{"formula": "low-density a-InGaZnO4 (ρ = 5.24 g/cm³)", "case": "Ga atom (bonded to 4 O at 1.80 to 1.94 Å), defect-free, quenched sample 1", "xc": "LAK on r2SCAN geometries", "remark": "such values missed their lab check; a learned potential made the glass", "⁷¹Ga NMR quadrupolar coupling parameter C_Q [MHz]": 18.8}
{"formula": "amorphous In-Ga-Zn oxide (In:Ga:Zn = 2:1:1)", "case": "Ga atom (bonded to 5 O at 1.88 to 2.01 Å), defect-free, quenched sample 7", "xc": "r²SCAN", "remark": "such values missed their lab check; a learned potential made the glass; the sign means little, as η is near 1", "⁷¹Ga NMR quadrupolar coupling parameter C_Q [MHz]": -8.6, "η_Q": 0.93}
{"formula": "a-Ga2O3", "case": "Ga atom (bonded to 6 O; 3.98 Å from the defect) at an O vacancy (charge +2; the missing O was bonded to 3 Ga; nearest metals Ga at 2.4 Å, Ga at 2.5 Å, Ga at 2.6 Å, Ga at 3.5 Å and Ga at 3.5 Å)", "xc": "LAK on r2SCAN geometries", "remark": "such values missed their lab check; a learned potential made the glass; includes a lasting rearrangement of the glass", "⁷¹Ga NMR quadrupolar coupling parameter C_Q [MHz]": -20.3}
{"formula": "amorphous In-Ga-Zn oxide (In:Ga:Zn = 1:3:2)", "case": "Ga atom (bonded to 4 O; 1.94 Å from the defect) at an O vacancy (charge 0; the missing O was bonded to 3 Ga; nearest metals Ga at 1.4 Å, Ga at 1.7 Å, Ga at 1.9 Å, Zn at 3.5 Å and Zn at 3.5 Å)", "xc": "HSE06 on r2SCAN geometries", "remark": "such values missed their lab check; a learned potential made the glass", "⁷¹Ga NMR quadrupolar coupling parameter C_Q [MHz]": 28.7}
{"formula": "amorphous Ga-Zn oxide (Ga:Zn = 5:1)", "case": "Ga atom (bonded to 5 O; to 4 O without the defect; 2.76 Å from the defect) at interstitial H (charge +1; as a hydroxyl; nearest metals Ga at 2.5 Å, Zn at 2.6 Å, Ga at 2.8 Å, Ga at 3.4 Å and Zn at 3.5 Å)", "xc": "LAK on r2SCAN geometries", "remark": "such values missed their lab check; a learned potential made the glass; includes a lasting rearrangement of the glass", "⁷¹Ga NMR quadrupolar coupling parameter C_Q [MHz]": 15.3}